Simulation summary

[ωB97X-D3(BJ)] gaseous GeF3⁻, singlet, anion of: trifluorogermyl radical: Hirshfeld charge on the Ge atom = 0.08 e, Hirshfeld charge on each F atom = -0.36 e
[ωB97X-D3(BJ)] gaseous GeF2Cl⁺, singlet, cation of: chlorodifluorogermyl radical: Hirshfeld charge on the Ge atom = 0.99 e, Hirshfeld charge on each F atom = -0.09 e, Hirshfeld charge on the Cl atom = 0.19 e
[ωB97X-D3(BJ)] gaseous GeF3Cl⁻, doublet, anion of: chlorotrifluorogermane: Hirshfeld charge on the Ge atom = 0.33 e, least positive Hirshfeld charge on one F atom = -0.34 e, most positive Hirshfeld charge on one F atom = -0.30 e, Hirshfeld charge on the Cl atom = -0.39 e, Hirshfeld spin population on the Ge atom = 0.53, lowest Hirshfeld spin population on one F atom = 0.04
[ωB97X-D3(BJ)] gaseous GeH3(OMe), name: methoxygermane: Hirshfeld charge on the Ge atom = 0.38 e, least positive Hirshfeld charge on one lone H on the central Ge = -0.06 e, most positive Hirshfeld charge on one lone H on the central Ge = -0.05 e, Hirshfeld charge on the methoxo ligand = -0.21 e